formula & symmetry & method & result \\
\hline
monoclinic RhP3O9 & Cc, no. 9 & HSE06 & theoretical minimum direct band gap 4.13 eV; theoretical electronic band gap E_g with SOC included 4.10 eV \\
trigonal magnesium scandium neptunium oxide MgScNpO6 & P-31c, no. 163 & HSE06 & theoretical minimum direct band gap 2.85 eV; theoretical electronic band gap E_g with SOC included 2.53 eV; theoretical minimum vertical band gap in the presence of SOC 2.53 eV \\